DFT results

compound  case  functional  remark  vertical distance above the highest heavy atom of the adsorbate-free surface [Å]
(101) surface of α-cristobalite SiO2 with a single-silanol density of 4.9 nm⁻²  N atom (in C6H19N3OTa; bonded to 2 C and Ta; N-C 1.45 to 1.46 Å, N-Ta 2.00 Å) of the adsorbed product of the step O-Ta(NMe2)4* + H2O → O-Ta(NMe2)3(OH)* + HNMe2 (earlier: Ta(NMe2)5 binds at O-H and loses NMe2 as HNMe2), surface concentration Γ = 0.61 nm⁻²  r2SCAN+rVV10  the product may have lower forms  2.5
amorphous Al2O3 with 7.2 OH groups/nm²  Cl atom (bonded to Si; Cl-Si 2.06 Å; one of 2 alike) of intact adsorbed SiCl4, surface concentration Γ = 0.90 nm⁻²  r2SCAN+rVV10  one small patch, and a learned potential made the glass; the surface is metastable, as it has a lower form; a bond of the surface opens  1.4